With r2SCAN+rVV10, we obtain for polar orthorhombic (Pca21) Hf0.5Zr0.5O2 with Ca on 6.25% of the cation sites and Nb on 12.5% of the cation sites (stress-free, one quasi-random Hf13Zr13Nb4Ca2O64 cell, uniform polarization reversal with oxygen crossing the cation planes, through Pbcm) (remark: this method missed its lab check; real films switch at far lower fields) a forward intrinsic coercive field (maximum-slope estimate from the switching path) of 16.0 MV/cm and an ideal coercive field from the steepest point of the switching energy profile, backward of 18.5 MV/cm.

With harmonic transition-state theory on rev-vdW-DF2, we obtain for the surface reaction RuF2* + H* → RuF* + HF* on the Al-terminated RuAl(100) surface (remark: this method missed its lab check on barriers; only an estimate, as no saddle converged) a log10 of the forward rate constant in s⁻¹ at 200 °C, per site at unit coverages of -3.5, a log10 of the forward rate constant in s⁻¹ at 300 °C, per site at unit coverages of -0.4, a log10 of the forward rate constant in s⁻¹ at 400 °C, per site at unit coverages of 1.8 and a log10 of the reverse reaction rate per site in s⁻¹ at unit coverages and 300 °C of 11.4.

With PBE0-D3(BJ), we obtain for the gas-phase reaction PH2(OiPr) → PH2(OH) + propene (remark: not checked against measurements) a one-step enthalpic barrier at 298 K of 232.2 kJ mol⁻¹ and a STS − S_reactants at 298 K and 1 bar, single step of 11 J/(mol K).

With r2SCAN, we obtain for an O atom (neighbours Ga at 1.94 Å (which has 5 O), Zn at 2.02 Å (4 O), Ga at 2.03 Å (4 O), In at 2.31 Å (4 O); 1.83 Å from the defect) at an O vacancy holding one H (charge 0; as H on metal; the missing O was bonded to 1 In and 2 Ga; nearest metals In at 1.5 Å, Ga at 1.8 Å, Zn at 2.3 Å, Ga at 2.8 Å and Zn at 3.7 Å) in amorphous 1:2:1 indium-gallium-zinc oxide (remark: not checked against measurements; a learned potential made the glass; this form is never the stable one in HSE06) an oxygen-17 isotropic hyperfine coupling (HFC) of -41.0 MHz, a smallest-magnitude principal component of the oxygen-17 hyperfine interaction of -27.3 MHz, an intermediate-magnitude principal component of the oxygen-17 hyperfine interaction of -27.4 MHz and a ¹⁷O hyperfine principal value (largest in magnitude) of -68.2 MHz.

Calculations on an isolated pair of neutral Li and Ga atoms (lowest electronic state found, head-on collision, by centre-of-mass energy) with scalar-relativistic PBE0 (remark: not checked against measurements) yield a minimum internuclear distance at a collision energy of 1000 eV of 0.2687 Å and a minimum internuclear distance at a collision energy of 3000 eV of 0.1596 Å.

With scalar-relativistic r2SCAN, we obtain for the P + Ti system (two neutral atoms in free space) (lowest electronic state found, positive when Ti carries the partial positive charge) an electric dipole moment at an internuclear distance of 0.45 Å of 6.33 D, an electric dipole moment at an internuclear distance of 0.5 Å of 5.80 D, an electric dipole moment at an internuclear distance of 0.6 Å of 3.52 D, an electric dipole moment at an internuclear distance of 0.7 Å of 1.60 D, an electric dipole moment at an internuclear distance of 0.8 Å of 1.99 D and an electric dipole moment at an internuclear distance of 0.9 Å of 2.10 D.

With RPBE//rev-vdW-DF2, we obtain for acac(ads) + CH3OH(ads) → Hacac(ads) + CH3O(ads) on Mo(110) (Hacac: acetylacetone (enol), acac: acetylacetonate) (remark: not checked against measurements) an energy change of the surface reaction, each species adsorbed on its own of -0.03 eV.

With RPBE-D3//r2SCAN+rVV10, we obtain for BF3 on α-cristobalite SiO2(101) with 4.9 single silanols per nm² (molecular adsorption, coverage 0.61 nm⁻²) (remark: the same calculation in r2SCAN+rVV10 missed its lab check) an E_slab+ads − E_slab − E_ads,free of -0.37 eV.

With transition-state theory on rev-vdW-DF2//r2SCAN+rVV10, we obtain for the reaction SiH2Cl* → SiH2* + Cl* (decomposition of an adsorbed fragment; the group's Cl moves to a surface Si atom that is three or more bonds from its site, and its Si atom bonds to a surface Si atom that is two bonds from its site) at the two atoms of one dimer (Si-SiH2Cl and Si-Cl) on otherwise clean 2×1-reconstructed Si(001) under an in-plane strain of +1.5% (2.44 nm² simulation cell) (remark: r2SCAN+rVV10 missed its lab check on barriers; a bare dimer is flat rather than buckled in some state; on this stretched face a flat dimer may be lower; the path was followed in a higher electronic state) a decadic logarithm of the kinetic constant in 1/s from the starting configuration of the reaction path at 400 °C of 6.5, a decadic logarithm of the kinetic constant in 1/s from the starting configuration of the reaction path at 600 °C of 7.8, a decadic logarithm of the kinetic constant in 1/s from the starting configuration of the reaction path at 800 °C of 8.6 and a decadic logarithm of the kinetic constant in 1/s from the starting configuration of the reaction path at 1000 °C of 9.2.

With DD-r2SCAN, we obtain for Ga on the Zn site neighboring a missing O atom (GaZn–VO) in monoclinic indium gallium zinc oxide [No. 10] (ordered-cation cell, O site, neighbours 2 Ga + 2 Zn, d_avg = 1.99 Å, M = 1 μB (q = +2), M = 0 μB (q = +1), metastable at q = +2) (remark: one charge is never the lowest (negative U); the pair isn't bound at some charges; such values missed their lab check) an emission FWHM at 0 K for electron capture in charge state +2 of 0.40 eV and an emission FWHM at 0 K for hole capture in charge state +1 of 0.47 eV.

With r2SCAN, we obtain for a substitutional C impurity at the O site neighboring a substitutional Ge impurity at the In site (CO–GeIn) in bixbyite diindium trioxide [No. 206] (+3 charge state, on the indium site with 6 oxygen neighbors between 2.13 and 2.23 Å) (remark: such values missed their lab check, which had only other elements) an In 3d XPS binding energy shift from the pristine host (initial-state approximation, one atom 3.1 Å away from the defect center) of 1.07 eV, an indium 3d initial-state core-level shift (CLS) in binding energy with respect to the pristine crystal, for the one atom with the lower value among 2 inequivalent types 3.3 Å from the center of the defect of 1.01 eV, an initial-state ΔEB(In 3d) w.r.t. perfect crystal (one atom at r = 3.3 Å from defect center, higher-valued of 2 site types at this r) of 1.32 eV, an In 3d XPS binding energy shift from the pristine host (initial-state approximation, one atom 3.6 Å away from the defect center) of 1.24 eV, an In 3d XPS binding energy shift from the pristine host (initial-state approximation, one atom 4.0 Å away from the defect center) of 1.38 eV and an In 3d XPS binding energy shift from the pristine host (initial-state approximation, one atom 4.2 Å away from the defect center) of 1.22 eV.

Calculations on an intermediate of the gas-phase ligand exchange Ni(acac)2 + BH3 → NiH(acac) + BH2OC(CH3)(CHC(CH3)(O)) (triplet, with both the old and the new bonds; acac: acetylacetonate) with ωB97X-D3(BJ) yield a Ni–O distance (bond broken in the reaction) of 1.97 Å, a Mayer bond order of the Ni–O bond broken in the reaction of 0.69, a B–H distance (bond broken in the reaction) of 1.27 Å, a Mayer bond order of the B–H bond broken in the reaction of 0.77, a Ni–H separation for the bond created by the reaction of 1.95 Å and a nickel-hydrogen bond order from Mayer analysis for the bond that the reaction forms of 0.24.

With transition-state theory with Eckart tunneling on PBE0-D3(BJ)//ωB97X-D3(BJ), we obtain for the bimolecular gas-phase insertion step SiH2 + ZrF4 → Zr(SiH2F)F3 (remark: the same calculation in ωB97M-V missed its lab check on rates; in ωB97M-V at 300 °C it's limited by collisions, so only an upper bound; overstated, as the saddle lies below the reactants; may be far slower at low pressure) a log10 of the high-pressure-limit rate constant (cm³ molecule⁻¹ s⁻¹) at 100 °C of -9.4, a log10 of the high-pressure-limit rate constant (cm³ molecule⁻¹ s⁻¹) at 200 °C of -9.3, a log10 of the high-pressure-limit rate constant (cm³ molecule⁻¹ s⁻¹) at 300 °C of -9.3 and a log10 of the high-pressure-limit rate constant (cm³ molecule⁻¹ s⁻¹) at 400 °C of -9.2.

With ωB97M-V//ωB97X-D3(BJ), we obtain for the H-loss channel forming SbF⁻ in DEA to gaseous SbHF (remark: not checked against measurements) a 0 K thermochemical threshold energy of 1.25 eV.

With transition-state theory on ωB97M-V//PBE0-D3(BJ), we obtain for the gas-phase reaction Zr(NMe2)3(OEt) → Zr(NMe2)3(OH) + C2H4 (remark: not checked against measurements) a lg(k∞/s⁻¹) at T = 200 °C of -17.8, a lg(k∞/s⁻¹) at T = 300 °C of -12.3 and a lg(k∞/s⁻¹) at T = 400 °C of -8.5.

Calculations on a substitutional Re impurity at the Si site (ReSi) in beta-trisilicon tetranitride [No. 176] (spin magnetic moments of 1 and 2 μB in charge states -4 and -5, respectively, metastable in charge state -4) with HSE06 (remark: one charge is never the lowest (negative U); a lower electronic state was found; an unsure charge correction; such values missed their lab check) yield an emission FWHM at 0 K for electron capture in charge state -4 of 0.50 eV and an emission FWHM at 0 K for hole capture in charge state -5 of 0.48 eV.

Calculations on the reaction [C4H9S]* + Ru(tmm)(CO)3 → [C4H9S]Ru(tmm)(CO)2* + CO (Ru(tmm)(CO)3 = tricarbonyl(trimethylenemethane)ruthenium) at a full inhibitor layer of butanethiol (bound by BuSH + OH* → C4H9S* + H2O; 5.6 per nm²) on Cu2O(100) with 5.6 bridging OH/nm² (model of native copper oxide) (1.43 nm² periodic slab model) with rev-vdW-DF2//r2SCAN+rVV10 (remark: not checked against measurements; from a constrained structure, not a true saddle) yield an apparent activation energy relative to the separated reactants of 6.19 eV and a barrier height measured from the adsorbed state of 6.51 eV.

With LDA, we obtain for a 3-layer stack of WSi2N4 in AbBcBbA BaAcAaB AbBcBbA stacking (sites lettered from the bottom, anions in capitals) (remark: not checked against measurements) a VBM energy with the top-side vacuum level set to zero of -5.265 eV and an E_CBM − E_vac (top side) of -3.280 eV.

Calculations on gaseous Si(O)HMe⁺ (doublet, cation of: hydrido(methyl)oxosilicon) with ωB97X-D3(BJ) (remark: the ion is at best metastable) yield a Hirshfeld charge of the silicon atom of 0.82 e, a Hirshfeld charge of the oxygen atom of -0.06 e, a Hirshfeld net atomic charge of the lone H substituent at the central Si of 0.04 e, a Hirshfeld fragment charge of the CH3 ligand of 0.19 e, a net Hirshfeld spin population at the Si site of 0.05 and a net Hirshfeld spin population at the O site of 0.88.

Calculations on water-induced Ge–H bond rupture in Ge(GeH3)2(SiH3)–H, a cluster model for SiGe, in aqueous solution (direct pathway with no adduct intermediate, in pure water, 3 extra water molecules treated explicitly) with ωB97M-V/SMD//B3LYP-D4 (remark: this method missed its lab check) yield an electronic energy of the pre-reaction complex with respect to the separated reactants of -24.9 kJ mol⁻¹, an electronic energy of the transition state relative to the separated reactants (Ge-O forms, Ge-H breaks and 4 H transfers) of 153.6 kJ/mol and a relative electronic energy of the product complex (separated reactants set to zero) of 3.3 kJ mol⁻¹.

With r2SCAN, we obtain for N on the O site (NO) in orthorhombic disilicon dinitride oxide [No. 36] (q = -1) (remark: such values missed their lab check; the frozen core may make Si's shifts 10 to 20% too large) a Si 2p binding-energy shift from the defect-free crystal in the initial-state approximation (average of 2 atoms 1.6 Å from the defect center) of -1.78 eV, a Si 2p binding-energy shift from the defect-free crystal in the initial-state approximation (average of 2 atoms 3.3 Å from the defect center) of -0.69 eV and a Si 2p XPS binding energy shift from the pristine host (initial-state approximation, one atom 3.6 Å away from the defect center) of -0.66 eV.

Calculations on an adlayer of SiH on Rh(211) (1.07 nm² cell) with rev-vdW-DF2 (remark: at best metastable in rev-vdW-DF2) yield a work function Φ at 16.9 nm⁻² of 4.36 eV and a mean atoms-in-molecules (Bader) net charge per adsorbate at 16.9 per square nanometre of 0.52 e.

With RPBE-D3//r2SCAN+rVV10, we obtain for TiCl4 on the monoclinic ZrO2(-111) facet, hydroxylated with 2.3 terminal and 2.3 bridging OH per nm² and carrying 2.3 H2O per nm² (molecular adsorption, coverage 0.75 nm⁻²) (remark: not checked against measurements; partly dissociated, with a bond stretched by over 18%; a bond of the surface opens) an E_slab+ads − E_slab − E_ads,free of -1.71 eV.

Calculations on hydrolytic Si–N scission mediated by aqueous H3PO4 in a Si(NHSiH3)(NH2)2-NHSiH3 cluster representing silicon nitride (extra explicit waters: 3, etchant: 1 M, mechanism: associative) with LC-ωPBE-D3(BJ)/SMD//B3LYP-D4 (remark: this method missed its lab check; the change with temperature is unreliable; probably overstates the barrier, as another protonated group would leave first; ωB97M-V's Si-N barriers are far below those from measured etch rates) yield a log10 of the per-bond transition state theory rate in s⁻¹ at 80 °C in 1 M etchant of 7.3 and a log10 of the per-bond transition state theory rate in s⁻¹ at 160 °C in 1 M etchant of 7.8.